{"compound": "amorphous InGaZnO_x (In/Ga/Zn molar ratio 10/1/1)", "system": "O atom (neighbours In at 2.11 Å (which has 4 O), In at 2.14 Å (6 O), In at 2.20 Å (5 O), In at 2.21 Å (6 O); 2.64 Å from the defect) at an O vacancy (charge +1; the missing O was bonded to 4 In; nearest metals In at 2.2 Å, In at 2.2 Å, In at 2.3 Å, In at 2.3 Å and In at 3.4 Å)", "method": "HSE06 on r²SCAN geometries", "remark": "a learned potential made the glass; it may ionize in a larger cell; this form is never the stable one in HSE06", "net s spin on the atom (in its PAW sphere) [electrons]": 0.008, "net p spin on the atom (in its PAW sphere) [electrons]": 0.038}
{"compound": "amorphous InGaZnO_x (In/Ga/Zn molar ratio 1/3/2)", "system": "Ga atom (neighbours O at 1.83, 1.84, 1.85 and 1.87 Å; nearest metal Ga at 3.04 Å; 4.5 Å from the defect) at an O vacancy (charge +1; the missing O was bonded to 2 In and 1 Ga; nearest metals In at 1.6 Å, In at 2.3 Å, Ga at 2.8 Å, Zn at 3.3 Å and Ga at 3.4 Å)", "method": "HSE06 on r²SCAN geometries", "remark": "a learned potential made the glass; this form is never the stable one in HSE06", "net s spin on the atom (in its PAW sphere) [electrons]": 0.003, "net p spin on the atom (in its PAW sphere) [electrons]": 0.003, "net d spin on the atom (in its PAW sphere) [electrons]": 0.001}
{"compound": "amorphous In-Zn oxide (In:Zn = 2:1)", "system": "In atom (neighbours O at 2.07, 2.10, 2.11 and 2.33 Å; nearest metal In at 3.09 Å; 2.16 Å from the defect) at an O vacancy holding one H (charge 0; as H on metal; the missing O was bonded to 4 In; nearest metals In at 2.0 Å, In at 2.2 Å, In at 2.2 Å, In at 2.7 Å and Zn at 3.6 Å)", "method": "HSE06 on r²SCAN geometries", "remark": "a learned potential made the glass; it may ionize in a larger cell; this form is never the stable one in HSE06", "net s spin on the atom (in its PAW sphere) [electrons]": 0.046, "net p spin on the atom (in its PAW sphere) [electrons]": 0.036, "net d spin on the atom (in its PAW sphere) [electrons]": 0.008}
{"compound": "reduced-density amorphous InGaZnO4 (ρ = 5.24 g cm⁻³)", "system": "O atom (neighbours In at 2.10 Å (which has 4 O), In at 2.11 Å (6 O), In at 2.15 Å (5 O); 3.28 Å from the defect) at an O vacancy (charge +1; the missing O was bonded to 1 In and 2 Zn; nearest metals Zn at 1.7 Å, In at 2.2 Å, Zn at 2.3 Å, Zn at 3.7 Å and In at 4.0 Å)", "method": "HSE06 on r²SCAN geometries", "remark": "a learned potential made the glass; this form is never the stable one in HSE06", "net s spin on the atom (in its PAW sphere) [electrons]": 0.009, "net p spin on the atom (in its PAW sphere) [electrons]": 0.089}
{"compound": "amorphous InGaZnO_x (In/Ga/Zn molar ratio 1/3/6)", "system": "Zn atom (neighbours O at 1.97, 2.00, 2.05, 2.08 and 2.15 Å; nearest metal Zn at 2.78 Å; 4.03 Å from the defect) at interstitial H (charge 0; as H on metal; nearest metals Zn at 1.7 Å, Zn at 1.7 Å, Zn at 2.6 Å, Zn at 3.3 Å and Ga at 3.4 Å)", "method": "r2SCAN", "remark": "a learned potential made the glass; the structure isn't a minimum in HSE06; this form is never the stable one in HSE06", "net s spin on the atom (in its PAW sphere) [electrons]": -0.004, "net p spin on the atom (in its PAW sphere) [electrons]": -0.003, "net d spin on the atom (in its PAW sphere) [electrons]": 0.014}
{"compound": "a-In-Zn-O (cation ratio In:Zn = 1:5)", "system": "Zn atom (neighbours O at 1.95, 2.00, 2.02 and 2.02 Å; nearest metal Zn at 2.74 Å; 2.42 Å from the defect) at interstitial H (charge 0; as H on metal; nearest metals Zn at 1.7 Å, Zn at 1.7 Å, Zn at 2.4 Å, Zn at 2.7 Å and Zn at 2.8 Å)", "method": "r2SCAN", "remark": "a learned potential made the glass; this form is never the stable one in HSE06", "net s spin on the atom (in its PAW sphere) [electrons]": -0.002, "net p spin on the atom (in its PAW sphere) [electrons]": -0.002, "net d spin on the atom (in its PAW sphere) [electrons]": 0.001}
{"compound": "amorphous InGaZnO_x (In/Ga/Zn molar ratio 2/1/3)", "system": "O atom (neighbours Zn at 1.91 Å (which has 5 O), Zn at 2.01 Å (4 O), Zn at 2.04 Å (5 O), Zn at 2.09 Å (4 O); 2.38 Å from the defect) at interstitial H (charge 0; as H on metal; nearest metals Zn at 1.8 Å, Zn at 1.9 Å, Zn at 2.6 Å, Ga at 2.6 Å and Zn at 3.0 Å)", "method": "LAK on r²SCAN geometries", "remark": "a learned potential made the glass; the structure isn't a minimum in HSE06; this form is never the stable one in HSE06", "net s spin on the atom (in its PAW sphere) [electrons]": 0.007, "net p spin on the atom (in its PAW sphere) [electrons]": 0.097}
{"compound": "amorphous InGaZnO_x (In/Ga/Zn molar ratio 3/1/2)", "system": "Zn atom (neighbours O at 1.88, 1.98 and 2.04 Å; nearest metal In at 2.95 Å; 2.06 Å from the defect) at an O vacancy (charge +1; the missing O was bonded to 1 In, 1 Ga and 2 Zn; nearest metals Ga at 2.0 Å, Zn at 2.1 Å, Zn at 2.3 Å, In at 2.6 Å and Ga at 3.3 Å)", "method": "HSE06 on r²SCAN geometries", "remark": "a learned potential made the glass; this form is never the stable one in HSE06", "net s spin on the atom (in its PAW sphere) [electrons]": 0.042, "net p spin on the atom (in its PAW sphere) [electrons]": 0.042, "net d spin on the atom (in its PAW sphere) [electrons]": 0.002}
{"compound": "amorphous InGaZnO_x (In/Ga/Zn molar ratio 2/1/2)", "system": "Zn atom (neighbours O at 1.89, 1.91 and 1.98 Å; nearest metal Ga at 2.88 Å; 1.9 Å from the defect) at an O vacancy (charge +1; the missing O was bonded to 1 In, 1 Ga and 1 Zn; nearest metals Ga at 1.7 Å, Zn at 1.9 Å, In at 2.1 Å, Zn at 3.3 Å and In at 3.4 Å)", "method": "HSE06 on r²SCAN geometries", "remark": "a learned potential made the glass; this form is never the stable one in HSE06", "net s spin on the atom (in its PAW sphere) [electrons]": 0.024, "net p spin on the atom (in its PAW sphere) [electrons]": 0.040, "net d spin on the atom (in its PAW sphere) [electrons]": 0.016}
{"compound": "a-Ga-Zn-O (cation ratio Ga:Zn = 1:1)", "system": "H atom (neighbours Zn at 1.65 Å (which has 3 O), Zn at 1.73 Å (3 O); nearest O at 2.50 and 2.78 Å) at an O vacancy holding one H (charge 0; as H on metal; the missing O was bonded to 1 Ga and 3 Zn; nearest metals Zn at 1.7 Å, Zn at 2.0 Å, Ga at 2.2 Å, Zn at 2.3 Å and Ga at 3.3 Å)", "method": "LAK on r²SCAN geometries", "remark": "a learned potential made the glass; this form is never the stable one in HSE06", "net s spin on the atom (in its PAW sphere) [electrons]": 0.002}
{"compound": "amorphous InGaZnO_x (In/Ga/Zn molar ratio 1/1/2)", "system": "Zn atom (neighbours O at 1.91, 1.94, 1.97 and 2.05 Å; nearest metal Zn at 3.20 Å; 2.34 Å from the defect) at interstitial H (charge 0; as H on metal; nearest metals Zn at 1.7 Å, Ga at 2.0 Å, Zn at 2.3 Å, Ga at 2.5 Å and Ga at 3.4 Å)", "method": "LAK on r²SCAN geometries", "remark": "a learned potential made the glass; the structure isn't a minimum in HSE06; this form is never the stable one in HSE06", "net s spin on the atom (in its PAW sphere) [electrons]": -0.003, "net p spin on the atom (in its PAW sphere) [electrons]": -0.004, "net d spin on the atom (in its PAW sphere) [electrons]": 0.002}
{"compound": "amorphous InGaZnO_x (In/Ga/Zn molar ratio 2/3/1)", "system": "In atom (neighbours O at 2.11, 2.12, 2.14, 2.17 and 2.27 Å; nearest metal Ga at 3.04 Å; 2.3 Å from the defect) at an O vacancy (charge +1; the missing O was bonded to 1 In, 2 Ga and 1 Zn; nearest metals Ga at 1.8 Å, Ga at 2.3 Å, In at 2.3 Å, Zn at 2.8 Å and Ga at 3.4 Å)", "method": "HSE06 on r²SCAN geometries", "remark": "a learned potential made the glass; this form is never the stable one in HSE06", "net s spin on the atom (in its PAW sphere) [electrons]": 0.026, "net p spin on the atom (in its PAW sphere) [electrons]": 0.028, "net d spin on the atom (in its PAW sphere) [electrons]": 0.012}
{"compound": "a-Ga-Zn-O (cation ratio Ga:Zn = 1:2)", "system": "Ga atom (neighbours O at 1.81, 1.86 and 1.87 Å; nearest metal Ga at 2.88 Å; 1.9 Å from the defect) at an O vacancy (charge +1; the missing O was bonded to 3 Ga; nearest metals Ga at 1.6 Å, Ga at 1.9 Å, Ga at 2.4 Å, Zn at 3.5 Å and Zn at 3.7 Å)", "method": "LAK on r²SCAN geometries", "remark": "a learned potential made the glass; this form is never the stable one in HSE06", "net s spin on the atom (in its PAW sphere) [electrons]": 0.044, "net p spin on the atom (in its PAW sphere) [electrons]": 0.073, "net d spin on the atom (in its PAW sphere) [electrons]": 0.013}
{"compound": "a-Ga-Zn-O (cation ratio Ga:Zn = 1:5)", "system": "O atom (neighbours Zn at 1.91 Å (which has 4 O), Zn at 1.92 Å (5 O), Zn at 1.96 Å (4 O), Zn at 2.22 Å (5 O); 2.51 Å from the defect) at interstitial H (charge 0; as H on metal; nearest metals Zn at 1.8 Å, Zn at 1.8 Å, Zn at 2.7 Å, Zn at 2.9 Å and Zn at 2.9 Å)", "method": "LAK on r²SCAN geometries", "remark": "a learned potential made the glass; this form is never the stable one in HSE06", "net s spin on the atom (in its PAW sphere) [electrons]": 0.002, "net p spin on the atom (in its PAW sphere) [electrons]": 0.082}
{"compound": "amorphous InGaZnO_x (In/Ga/Zn molar ratio 1/1/4)", "system": "Zn atom (neighbours O at 1.96, 1.97, 1.99 and 2.06 Å; nearest metal Zn at 3.03 Å; 4.07 Å from the defect) at an O vacancy (charge +1; the missing O was bonded to 1 In, 1 Ga and 1 Zn; nearest metals In at 1.9 Å, Zn at 2.2 Å, Ga at 2.8 Å, Zn at 3.1 Å and Zn at 3.3 Å)", "method": "HSE06 on r²SCAN geometries", "remark": "a learned potential made the glass; it may ionize in a larger cell; this form is never the stable one in HSE06", "net s spin on the atom (in its PAW sphere) [electrons]": 0.005, "net p spin on the atom (in its PAW sphere) [electrons]": 0.003, "net d spin on the atom (in its PAW sphere) [electrons]": 0.000}
{"compound": "a-Ga2O3", "system": "Ga atom (neighbours O at 1.83, 1.88, 1.91, 1.92 and 2.09 Å; nearest metal Ga at 2.80 Å; 4.61 Å from the defect) at an O vacancy (charge +1; the missing O was bonded to 3 Ga; nearest metals Ga at 1.9 Å, Ga at 2.3 Å, Ga at 2.5 Å, Ga at 2.7 Å and Ga at 2.9 Å)", "method": "HSE06 on r²SCAN geometries", "remark": "a learned potential made the glass; the structure isn't a minimum in HSE06; this form is never the stable one in HSE06", "net s spin on the atom (in its PAW sphere) [electrons]": 0.006, "net p spin on the atom (in its PAW sphere) [electrons]": 0.006, "net d spin on the atom (in its PAW sphere) [electrons]": 0.001}
{"compound": "a-In-Ga-O (cation ratio In:Ga = 3:1)", "system": "In atom (neighbours O at 2.06, 2.09, 2.09 and 2.10 Å; nearest metal Ga at 3.18 Å; 2.3 Å from the defect) at an O vacancy (charge +1; the missing O was bonded to 4 In; nearest metals In at 2.0 Å, In at 2.3 Å, In at 2.6 Å, In at 3.4 Å and In at 3.9 Å)", "method": "LAK on r²SCAN geometries", "remark": "a learned potential made the glass; it may ionize in a larger cell; this form is never the stable one in HSE06", "net s spin on the atom (in its PAW sphere) [electrons]": 0.018, "net p spin on the atom (in its PAW sphere) [electrons]": 0.012, "net d spin on the atom (in its PAW sphere) [electrons]": 0.006}
{"compound": "amorphous InGaZnO_x (In/Ga/Zn molar ratio 3/2/1)", "system": "In atom (neighbours O at 2.01, 2.13, 2.19 and 2.22 Å; nearest metal Ga at 2.86 Å; 1.91 Å from the defect) with the most spin in its sphere at an O vacancy (charge +1; the missing O was bonded to 3 In and 1 Ga; nearest metals In at 1.9 Å, In at 2.3 Å, In at 2.5 Å, Ga at 2.8 Å and In at 3.8 Å)", "method": "HSE06 on r²SCAN geometries", "remark": "a learned potential made the glass; it may ionize in a larger cell; this form is never the stable one in HSE06", "net s spin on the atom (in its PAW sphere) [electrons]": 0.087, "net p spin on the atom (in its PAW sphere) [electrons]": 0.054, "net d spin on the atom (in its PAW sphere) [electrons]": 0.010}
{"compound": "amorphous InGaZnO_x (In/Ga/Zn molar ratio 5/1/6)", "system": "In atom (neighbours O at 2.10, 2.12, 2.20, 2.35, 2.37 and 2.39 Å; nearest metal Zn at 3.06 Å; 5.04 Å from the defect) at interstitial H (charge 0; as H on metal; nearest metals Zn at 1.7 Å, Zn at 1.8 Å, Ga at 2.9 Å, In at 3.0 Å and Zn at 3.1 Å)", "method": "HSE06 on r²SCAN geometries", "remark": "a learned potential made the glass; the structure isn't a minimum in HSE06; this form is never the stable one in HSE06", "net s spin on the atom (in its PAW sphere) [electrons]": -0.002, "net p spin on the atom (in its PAW sphere) [electrons]": -0.001, "net d spin on the atom (in its PAW sphere) [electrons]": 0.001}
{"compound": "a-Ga-Zn-O (cation ratio Ga:Zn = 5:1)", "system": "Ga atom (neighbours O at 1.80, 1.88 and 1.88 Å; nearest metal Ga at 2.67 Å; 1.84 Å from the defect) with the most spin in its sphere at an O vacancy holding one H (charge 0; as H on metal; the missing O was bonded to 3 Ga; nearest metals Ga at 1.5 Å, Ga at 1.8 Å, Ga at 2.1 Å, Ga at 3.2 Å and Ga at 3.7 Å)", "method": "HSE06 on r²SCAN geometries", "remark": "a learned potential made the glass; this form is never the stable one in HSE06", "net s spin on the atom (in its PAW sphere) [electrons]": 0.086, "net p spin on the atom (in its PAW sphere) [electrons]": 0.110, "net d spin on the atom (in its PAW sphere) [electrons]": 0.013}
{"compound": "amorphous InGaZnO_x (In/Ga/Zn molar ratio 5/1/3)", "system": "In atom (neighbours O at 2.03, 2.05, 2.14, 2.16 and 2.46 Å; nearest metal Zn at 2.90 Å; 4.42 Å from the defect) at an O vacancy (charge +1; the missing O was bonded to 2 In, 1 Ga and 1 Zn; nearest metals Ga at 1.8 Å, Zn at 2.0 Å, In at 2.5 Å, In at 3.0 Å and Ga at 3.5 Å)", "method": "LAK on r²SCAN geometries", "remark": "a learned potential made the glass; this form is never the stable one in HSE06", "net s spin on the atom (in its PAW sphere) [electrons]": -0.001, "net p spin on the atom (in its PAW sphere) [electrons]": -0.002, "net d spin on the atom (in its PAW sphere) [electrons]": 0.000}
{"compound": "amorphous InGaZnO_x (In/Ga/Zn molar ratio 2/1/1)", "system": "In atom (neighbours O at 2.05, 2.05, 2.10, 2.17 and 2.35 Å; nearest metal In at 3.29 Å; 4.83 Å from the defect) at an O vacancy (charge +1; the missing O was bonded to 3 In and 1 Ga; nearest metals In at 1.9 Å, Ga at 2.2 Å, In at 2.7 Å, In at 3.4 Å and In at 3.6 Å)", "method": "LAK on r²SCAN geometries", "remark": "a learned potential made the glass; this form is never the stable one in HSE06", "net s spin on the atom (in its PAW sphere) [electrons]": 0.005, "net p spin on the atom (in its PAW sphere) [electrons]": 0.004, "net d spin on the atom (in its PAW sphere) [electrons]": 0.001}
{"compound": "amorphous InGaZnO_x (In/Ga/Zn molar ratio 2/2/1)", "system": "Ga atom (neighbours O at 1.80, 1.91, 2.02, 2.03 and 2.04 Å; nearest metal Ga at 2.82 Å; 3.0 Å from the defect) at interstitial H (charge 0; as H on metal; nearest metals Zn at 2.0 Å, Zn at 2.1 Å, Ga at 2.8 Å, Zn at 2.9 Å and Ga at 3.0 Å)", "method": "r2SCAN", "remark": "a learned potential made the glass; this form is never the stable one in HSE06", "net s spin on the atom (in its PAW sphere) [electrons]": -0.001, "net p spin on the atom (in its PAW sphere) [electrons]": -0.001, "net d spin on the atom (in its PAW sphere) [electrons]": 0.001}
{"compound": "a-Ga-Zn-O (cation ratio Ga:Zn = 2:1)", "system": "O atom (neighbours Ga at 1.81 Å (which has 4 O), Ga at 1.86 Å (3 O), Zn at 1.98 Å (5 O); 2.92 Å from the defect) at an O vacancy (charge +1; the missing O was bonded to 2 Ga and 2 Zn; nearest metals Ga at 1.8 Å, Zn at 2.1 Å, Ga at 2.4 Å, Zn at 2.5 Å and Ga at 3.4 Å)", "method": "HSE06 on r²SCAN geometries", "remark": "a learned potential made the glass; this form is never the stable one in HSE06", "net s spin on the atom (in its PAW sphere) [electrons]": 0.006, "net p spin on the atom (in its PAW sphere) [electrons]": 0.049}